DFT results

- beryllium cadmium selenide BeCdSe2 (Cm), at 1 GPa: PBEsol (remark: without LO-TO splitting) highest-frequency Γ mode without LO–TO splitting 512 cm⁻¹